Computed values

We ran MACE-MPA-0 (machine-learned potential) on V2MnBaK2O8 [P-3m1] ((11-20) in-plane biaxial strain of +2%, no out-of-plane cell relaxation) and found that its strain energy is 5.099 meV atom⁻¹ and its half-trace of the in-plane stress tensor (compression negative) is 2.457 GPa.

When In4Te2SeS [R3m] ((0001) biaxial strain, ε = +0.75%) is calculated with r2SCAN+D4, the strain energy is 0.798 meV atom⁻¹ and the half-trace of the in-plane stress tensor (compression negative) is 0.527 GPa.

We ran PET-OMat-S (machine-learned potential) on SrCu [R-3m] (-0.75% biaxial strain in the (0001) plane) and found that its strain energy is 0.661 meV atom⁻¹ and its half-trace of the in-plane stress tensor (compression negative) is -0.462 GPa.

We ran r2SCAN on Hg4BeSe5 [I-4] ((100) biaxial strain, ε = +0.8%) and found that its strain energy is 0.615 meV atom⁻¹ and its half-trace of the in-plane stress tensor (compression negative) is 0.478 GPa.

We ran r2SCAN on Mg2GeSe4 [Fd-3m] (+0.75% biaxial strain in the (001) plane) and found that its strain energy is 0.654 meV atom⁻¹ and its half-trace of the in-plane stress tensor (compression negative) is 0.625 GPa.

We ran PET-OMat-S (machine-learned potential) on Ru4VSc3 [R-3m] ((0001) biaxial strain, ε = +0.75%) and found that its strain energy is 1.155 meV atom⁻¹ and its half-trace of the in-plane stress tensor (compression negative) is 1.564 GPa.

When Ga5NiPdSr [Imm2] (+6.75% [100]/[001] shear strain) is calculated with PET-OMat-S (machine-learned potential), the strain energy is 7.885 meV atom⁻¹ and the shearing stress is 2.027 GPa.

When InGa2Al3N6 [P3m1] (-0.75% biaxial strain in the (0001) plane) is calculated with PBEsol, the strain energy is 1.688 meV atom⁻¹ and the half-trace of the in-plane stress tensor (compression negative) is -2.996 GPa.

When Ge4SeTe3 [Cm] (-3.6% biaxial strain in the (001) plane) is calculated with r2SCAN, the strain energy is 10.71 meV atom⁻¹ and the half-trace of the in-plane stress tensor (compression negative) is -0.884 GPa.

We ran PET-OMat-S (machine-learned potential) on CoIrZr [Imma] ((010) biaxial strain, ε = -1.5%) and found that its strain energy is 8.139 meV atom⁻¹ and its half-trace of the in-plane stress tensor (compression negative) is -5.798 GPa.

We ran EAM (force field) on L12 Cu3Pd [Pm-3m] ([110] axis strained uniaxially by +1.5%) and found that its strain energy is 0.614 meV atom⁻¹ and its axial stress under uniaxial loading (tensile positive) is 0.958 GPa.

When RuIr5Ta2Ge4 [I4/mmm] ((001) biaxial strain, ε = +2.4%) is calculated with PET-MAD-S 1.6 (machine-learned potential), the strain energy is 16.42 meV atom⁻¹ and the half-trace of the in-plane stress tensor (compression negative) is 7.121 GPa.

We ran PET-OMat-S (machine-learned potential) on NiBaO3 [P6_3mc] ((10-10) biaxial strain, ε = +1%) (remark: doubtful) and found that its strain energy is 1.624 meV atom⁻¹ and its half-trace of the in-plane stress tensor (compression negative) is 1.780 GPa.

We ran rigid-ion Morse (force field) on LiNbO3-type ZnTiO3 [R3c] (+3.6% uniaxial strain along [0001]) and found that its strain energy is 12.10 meV atom⁻¹ and its axial stress under uniaxial loading (tensile positive) is 10.73 GPa.

When ZrBa6O8 [Fm-3m] (+4.5% [110]/[001] shear strain) is calculated with rigid-ion Morse (force field), the strain energy is 3.374 meV atom⁻¹ and the shearing stress is 1.140 GPa.

When Sn2In3Ni4Sb [P3m1] ((0001) biaxial strain, ε = -3.6%) is calculated with CHGNet 0.3.0 (machine-learned potential), the strain energy is 7.210 meV atom⁻¹ and the half-trace of the in-plane stress tensor (compression negative) is -1.145 GPa.

When RuTa8 [I4/mmm] ((100) in-plane biaxial strain of +3%, no out-of-plane cell relaxation) is calculated with PET-OMAD-S (machine-learned potential), the strain energy is 38.47 meV atom⁻¹ and the half-trace of the in-plane stress tensor (compression negative) is 11.33 GPa.

When ScBiO4 [Cmmm] (+1% biaxial strain in the (010) plane) is calculated with MACE-MPA-0 (machine-learned potential), the strain energy is 2.878 meV atom⁻¹ and the half-trace of the in-plane stress tensor (compression negative) is 3.327 GPa.

When ZrSrO3 [Pnma] ((100) biaxial strain, ε = +1%) is calculated with PBEsol, the strain energy is 2.463 meV atom⁻¹ and the half-trace of the in-plane stress tensor (compression negative) is 2.852 GPa.

When θ-Al2Cu [I4/mcm] (-1.5% uniaxial strain along [100]) is calculated with PET-OMAD-S (machine-learned potential), the strain energy is 1.003 meV atom⁻¹ and the axial stress under uniaxial loading (tensile positive) is -1.467 GPa.

We ran PET-OMat-S (machine-learned potential) on Al2Cu6CoRu3 [Cm] (+4.5% [010] uniaxial strain, lateral dimensions fixed) and found that its strain energy is 18.84 meV atom⁻¹ and its axial stress under uniaxial loading (tensile positive) is 10.11 GPa.

When B2 NiMn [Pm-3m] (+2% uniaxial strain along [001]) is calculated with PET-OMat-S (machine-learned potential), the strain energy is 0.646 meV atom⁻¹ and the axial stress under uniaxial loading (tensile positive) is 0.761 GPa.

We ran PET-OMAD-S (machine-learned potential) on Rh3ReAs4 [Pm] (+1% biaxial strain in the (001) plane) and found that its strain energy is 2.415 meV atom⁻¹ and its half-trace of the in-plane stress tensor (compression negative) is 2.498 GPa.

When C4H10Cl2N10Zn [C2/c] (+3.6% biaxial strain in the (001) plane) is calculated with PET-MAD-S 1.6+D3(BJ) (machine-learned potential), the strain energy is 1.820 meV atom⁻¹ and the half-trace of the in-plane stress tensor (compression negative) is 0.671 GPa.

We ran PBEsol on In6N5As [P31m] (-2.4% [11-20] uniaxial strain, lateral dimensions fixed) and found that its strain energy is 5.817 meV atom⁻¹ and its axial stress under uniaxial loading (tensile positive) is -4.402 GPa.

We ran SevenNet-l3i5 (machine-learned potential) on X2-Y2SiO5 [C2/c] ((001) biaxial strain, ε = -2%) and found that its strain energy is 7.650 meV atom⁻¹ and its half-trace of the in-plane stress tensor (compression negative) is -4.482 GPa.

When SnFeNbLi [F-43m] ((001) biaxial strain, ε = +0.5%) is calculated with r2SCAN, the strain energy is 0.568 meV atom⁻¹ and the half-trace of the in-plane stress tensor (compression negative) is 1.446 GPa.

We ran HSE06 on Sn4Si9C [Cm] (+1.6% [001] uniaxial strain, lateral dimensions fixed) and found that its strain energy is 2.934 meV atom⁻¹ and its axial stress under uniaxial loading (tensile positive) is 2.744 GPa.

When Sn5Ge10Pb [P3m1] ((0001) biaxial strain, ε = +2%) is calculated with r2SCAN (remark: doubtful), the strain energy is 7.540 meV atom⁻¹.

We ran HSE06 on Al2Ag3Sr [P6/mmm] ([0001] axis strained uniaxially by +3%) (remark: doubtful) and found that its strain energy is 7.845 meV atom⁻¹.

When O1-NiO2 ([1-100] axis strained uniaxially by +0.8%) is calculated with r2SCAN+D3(BJ), the strain energy is 0.677 meV atom⁻¹ and the axial stress under uniaxial loading (tensile positive) is 2.830 GPa.

When In7GaSe4S4 [P3m1] (+3% biaxial strain in the (0001) plane) is calculated with rev-vdW-DF2, the strain energy is 11.27 meV atom⁻¹ and the half-trace of the in-plane stress tensor (compression negative) is 2.086 GPa.